rVV10 run on PuNTe in P4/nmm finished: density = 10.40 g/cm³, mean distance to the nearest neighbour = 2.615 Å, lattice constant a = 3.975 Å, lattice constant c = 7.793 Å, mean distance from the Pu site to its 4 nearest neighbours = 2.279 Å
DFT-PBEsol run on SnPbGe6Se6Te2 in Pm finished: formation energy = -0.25 eV per atom
GW (G0W0@HSE06) run on rhombohedral CB4Cl6O in R3m, pressurized to 1 GPa finished: theoretical smallest direct gap = 7.210 eV
DFT-r2SCAN run on rhombohedral NiCr2SnO6 in R3, under biaxial strain of +0.75% in the (11-20) plane finished: net magnetic moment = 0.40 μB per atom
PBEsol+DMFT run on MnPd2Al in I4/mmm, on the lattice of MnPd2Ga finished: largest lasting moment of a d shell in the paramagnet = 3.769 μB, largest instantaneous moment of a d shell = 3.876 μB
r2SCAN+D3(BJ) run on tetragonal CBrN in I4mm (remark: doubtful) finished: hole mass (harmonic mean over directions) = 1.573 m_e
MACE-MPA-0 (machine-learned potential) run on tetragonal TiVO4 in P-421m finished: energy relative to the I41md order = -1.328 meV/atom
HSE06@PBE run on Mg3CdF8 in Cmmm, +3% biaxial strain in the (100) plane finished: theoretical band gap = 6.89 eV
M08-SO run on monoclinic LaSc3As4Se4 in Pm finished: theoretical band gap = 2.42 eV
DFT (LDA) run on MoN in P63/mmc, +0.8% uniaxial strain along [1-100] finished: density of states within about 0.2 eV of the Fermi level = 0.398 states/eV per atom
DFT-PBEsol run on Pt5CuSi in P4/mmm, on the lattice of Pt5AgSi finished: elastic constant C33 = 251.3 GPa, elastic constant C44 = 70.26 GPa, Poisson's ratio (Hill average) = 0.345, longitudinal speed of sound in a polycrystal = 4.151 km/s, transverse speed of sound in a polycrystal = 2.018 km/s, elastic Debye temperature = 271.6 K
rev-vdW-DF2 run on rhombohedral SnSe2 in R-3m finished: shear modulus (Hill average) = 15.25 GPa, Young's modulus (Hill average) = 38.71 GPa, elastic constant C11 = 95.33 GPa, elastic constant C12 = 24.97 GPa, elastic constant C13 = 12.87 GPa, elastic constant C33 = 22.63 GPa
TASK run on tetragonal LaTaO4 in I41/a, pressurized to 20 GPa finished: hole mass (harmonic mean over directions) = 2.115 m_e
PET-OMat-S (machine-learned potential) run on rhombohedral NiTiO3 in R-3, R-3 atomic arrangement with 62% mixed pairs (remark: not the ground state) finished: volume = 10.6 Å³ per atom
vdW-DF3-opt1 run on HfNiC2 in P4/nmm finished: volume = 10.0 Å³ per atom
MACE-MPA-0 (machine-learned potential) run on orthorhombic MnIrBi3 in Cmmm (remark: doubtful: it relaxed to a cell whose proportions differ from the given one's by over 8%; without LO-TO splitting) finished: highest zone-center phonon frequency = 228 cm⁻¹